- wurtzite AlN (P63mc): PBEsol on HSE06 bands with spin–orbit coupling orientation-averaged electron mobility at 300 K 803.0 cm²/Vs, electron mobility in the ab plane at 300 K 926.2 cm²/Vs, c-axis component of the electron mobility tensor at 300 K 556.7 cm²/Vs, mean mobility of electrons parallel to the strained plane at T = 300 K 926.2 cm²/Vs, electron mobility perpendicular to the strained plane at 300 K 556.7 cm²/Vs, orientation-averaged mobility of holes at 300 K 69.15 cm²/Vs; vs lab value: electron mobility = 426 cm²/(V s), hole mobility = 14 cm²/(V s) (wurtzite, highest value)
- BeZnSe2 (R3m, rhombohedral), under biaxial strain of +1% in the (0001) plane: PBEsol on HSE06 bands with spin–orbit coupling orientation-averaged electron mobility at 300 K 166.1 cm²/Vs, mean mobility of electrons parallel to the strained plane at T = 300 K 158.3 cm²/Vs, electron mobility perpendicular to the strained plane at 300 K 181.9 cm²/Vs, orientation-averaged mobility of holes at 300 K 123.3 cm²/Vs, μh (strain-plane average, 300 K) 156.6 cm²/Vs, out-of-plane hole mobility at 300 K (normal to the strain plane) 56.75 cm²/Vs